DFT results

At the r²SCAN+rVV10 level, Ag2PbHgCl6 [R3] shows a net magnetic moment of 0.00 μB/atom.
According to r²SCAN+rVV10, Nb2CN [P-6m2] has a net magnetic moment of 0.04 μB/atom.
According to PBEsol, NaNO3 [Cc] has a net magnetic moment of 0.00 μB/atom.
At the r²SCAN+rVV10 level, AgTeO2(NO3) [Pbcn] shows a net magnetic moment of 0.00 μB/atom.
According to optB86b-vdW, GeBrCl [Pm] has a net magnetic moment of 0.00 μB/atom.
At the r²SCAN+rVV10 level, NaAlSi2C3 [P63/mmc] shows a net magnetic moment of 0.00 μB/atom.
At the r²SCAN level, Re2B3 [P63/mmc] shows a net magnetic moment of 0.00 μB/atom.
According to PBE, LiPt2Bi3 [P-4m2] has a net magnetic moment of 0.00 μB/atom.
At the vdW-DF-cx level, pilsenite (Bi4Te3) shows a net magnetic moment of 0.00 μB/atom.
According to r²SCAN+rVV10, Tl2CaSnTe4 [I-42m] has a net magnetic moment of 0.00 μB/atom.
According to r²SCAN, K4BaSi3O9 [Ama2] has a net magnetic moment of 0.00 μB/atom.
According to r²SCAN, YNbB4 [Immm] has a net magnetic moment of 0.00 μB/atom.